compound, symmetry, system, method, remark, result
decomposition of CH3CH2I* into CH3CHI* and H* over Ru(0001) with MeCp preadsorbed at 1.9 × 10¹⁴ cm⁻², -, 1.59 nm² of surface per periodic cell, r²SCAN+rVV10//rev-vdW-DF2, not checked against measurements; an adsorbed state may be short-lived, reaction energy with each species adsorbed separately 1.36 eV
initially bare Si0.5Ge0.5(100)-p(2×2) with buckled dimers after adsorption of 8.2 Cl per nm², -, "reaction 1/2 Cl2(g) → Cl(surface), simulation cell with a 1.23 nm² cross-section parallel to the surface", HSE06//r²SCAN+rVV10, "r2SCAN+rVV10 missed its lab check on metals; a rebuilt layer, which a real surface needn't reach; one random arrangement of the alloy", average reaction energy from zero to this coverage -2.11 eV; mean energy of reaction for raising the coverage from 6.5 per nm² to this value -1.23 eV
gaseous WO(OH), -, name: hydroxooxotungsten, G0W0@ωB97X-D3(BJ)//ωB97X-D3(BJ), not checked against measurements, "ionization energy of occupied level 7, counted from the highest, degenerate levels grouped 13.3 eV; ionization energy of occupied level 8, counted from the highest, degenerate levels grouped 13.6 eV; ionization energy of occupied level 9, counted from the highest, degenerate levels grouped 18.0 eV; ionization energy of occupied level 10, counted from the highest, degenerate levels grouped 27.8 eV; ionization energy of occupied level 11, counted from the highest, degenerate levels grouped 31.1 eV"
the aqueous cleavage of the Si-Ge bond of Si(GeH3)2(OH)-GeH3 (a cluster model of SiGe) by HF with H3O⁺, -, "3 further explicit waters, etchant at 1 mol/L, its parts already together, associative path", r²SCAN-D4/SMD//B3LYP-D4, this method missed its lab check, "G_rel of the reactant complex (RC) at 25 °C, with the infinitely separated reactants set to zero 19.7 kJ/mol; activation free energy ΔG‡ from the isolated reactants to TS1 at 25 °C (H transfer with formation of the Si-F bond) 49.7 kJ/mol; Gibbs free energy of the first intermediate (adduct) relative to the separated reactants at 25 °C 45.7 kJ/mol; ΔG‡ of the second TS (Si–Ge scission with H transfer, 25 °C) measured from the separated reactants 109.0 kJ/mol; Gibbs free energy of the second intermediate (bond cleaved, new group on the central atom) relative to the separated reactants at 25 °C 85.4 kJ/mol; Gibbs free energy of the product complex relative to the separated reactants at 25 °C -61.3 kJ/mol"
pristine Cu(110) after an uptake of 1.4 Br atoms nm⁻², -, "recoil ejection of Br from the surface, outermost surface Br, 2-fold coordinated to Cu, one run after a 3.864 eV kick straight out along the normal, lateral cell area 0.72 nm², 0 K", r²SCAN molecular dynamics, -, Br kinetic energy perpendicular to the surface at 17.26 fs 3.27 eV; Br kinetic energy perpendicular to the surface at 37.84 fs 2.33 eV; Br kinetic energy perpendicular to the surface at 62.62 fs 1.55 eV; Br kinetic energy perpendicular to the surface at 87.49 fs 1.12 eV; Br kinetic energy perpendicular to the surface at 122.26 fs 0.85 eV
amorphous InZnO_x (In/Zn = 1/3), -, "O atom (bonded to 1 In and 3 Zn; 2.52 Å from the defect) at interstitial H (charge -1; as a hydroxyl; nearest metals Zn at 2.3 Å, Zn at 2.4 Å, Zn at 2.5 Å, Zn at 2.5 Å and Zn at 2.5 Å)", HSE06 on r²SCAN geometries, "such values missed their lab check; a learned potential made the glass; it may ionize in a larger cell; metals trap two of the electrons, and in HSE06 such forms are almost never as stable as charge +1", ¹⁷O quadrupolar coupling constant C_Q 1.85 MHz
TS of the ligand exchange Ti(CH3)Cl3(g) + AlCl3(g) → TiCl4(g) + Al(CH3)Cl2(g), -, reaction path with 2S+1 = 1, ωB97X-D3(BJ), -, interatomic distance R(Al-C) of the incipient bond 2.50 Å; forming-bond Al-C Mayer BO 0.26
zinc-blende GaAs, No. 216, "Cu-on-Ga substitution complexed with an interstitial Li atom, trigonal C_3v center, charge q = -1", HSE06 at r²SCAN's lattice, -, "Li–Cu bond length at the defect (64-site supercell, single k-point) 2.392 Å"
GaAlSb2, P-4m2, "Sr on Al's site, an ordered alloy", r²SCAN+rVV10, -, "no. of unpaired electrons for defect charge 0 1; no. of unpaired electrons for defect charge -1 0.0; local magnetic moment on the Sr atom in charge state 0, within its PAW sphere 0.03 μB"
amorphous InZnO_x (In/Zn = 5/1), -, "O atom (neighbours In at 2.14 Å (which has 6 O), In at 2.16 Å (5 O), In at 2.16 Å (6 O), In at 2.32 Å (6 O)), non-defective cell, melt-quench realization 1, spectrum broadened by 1 eV, photon energies calibrated using the experimental ZnO peak", r²SCAN with half a core hole, not checked against measurements; a learned potential made the glass, "O K-edge absorption intensity at the top of peak 1 of 3 (as a cross section) 1.13 Mb; O K-edge absorption cross section at the 2nd of 3 peaks 0.78 Mb; O K-edge XAS peak height (absolute cross section, 3rd of 3 peaks) 0.95 Mb"
the reaction cyclo[CCHCHCH(O)CHCH]* + O* → cyclo[CCCHCH(O)CHCH]* + OH* on Ir(100), -, -, RPBE//rev-vdW-DF2, "the barrier may be too low, as DFT didn't follow the whole path", activation barrier from reactants adsorbed at infinite separation 1.38 eV
"hydroxylated β-Ga2O3(010), with 5.8 terminal OH and 5.8 bridging OH per nm²", -, "reaction O-Sn(OMe)3* + H2O → O-Sn(OH)(OMe)2* + MeOH (co-reactant's ligand exchange; following O-H* + Sn(OMe)4 → O-Sn(OMe)3* + MeOH; the grafted Sn is bonded to two O and one OH of the surface), 1.37 nm² cell", r²SCAN+rVV10, -, "Bader net atomic charge on the reacting Sn atom, transition state 2.58 e; Bader net atomic charge on the reacting H atom, transition state 0.63 e"